DFT results

Within TM, a (11$\bar{2}$0)-oriented surface of calcium gold arsenide CaAuAs [P6$_{3}$mc, #186] (8.8 Å thick film) is found to have an electron affinity (EA) of 3.55 eV.
The (010) surface of B4NP2As [Cm] (4.6 Å film) was studied in HSE, where its electron affinity (EA) equals 5.45 eV.
the CdHgSSe (11$\bar{2}$0) surface [P3m1, #156] (8.5 Å thick film) was studied in GGA-PBEsol, where its electron affinity (EA) equals 4.52 eV.
Within HSE, the (010) surface of Sn2BiSbSe5 [Cm] (8.8 Å film) is found to have an electron affinity (EA) of 4.16 eV.
Within GGA-PBEsol, a (110)-oriented surface of barium gold silicide BaAu$_{2}$Si [I4$_{1}$/amd, #141] (3.8 Å thick film) is found to have an electron affinity (EA) of 3.39 eV.
A two-dimensional structure of Sc$_{2}$CF$_{2}$ [R$\bar{3}$m, #166] (layer count 1) was studied in vdW-DF2, where its electron affinity (EA) equals 4.19 eV.
Within WC, the (100) surface of InAlSe2 [P-1] (4.9 Å film) is found to have an electron affinity (EA) of 3.54 eV.
the K$_{6}$O$_{2}$Se (11$\bar{2}$0) surface [P$\bar{3}$1m, #162] (13.8 Å thick film) was studied in HSE, where its electron affinity (EA) equals 0.97 eV.
Within LDA, the In$_{3}$Ga$_{2}$PAs$_{4}$ (010) surface [Cm, #8] (4.2 Å thick film) is found to have an electron affinity (EA) of 3.71 eV.
Within r2SCAN+D3(BJ), a two-dimensional structure of TaS$_{2}$H [R3m, #160] (2-layer slab) is found to have an electron affinity (EA) of 4.09 eV.
A two-dimensional structure of titanium tin selenide TiSnSe$_{4}$ [P2/c, #13] (2-layer slab) was studied in LDA, where its electron affinity (EA) equals 5.72 eV.
Within HSE, the (010) surface of Cd4ZnSe2Te3 [Imm2] (6.6 Å film) is found to have an electron affinity (EA) of 3.69 eV.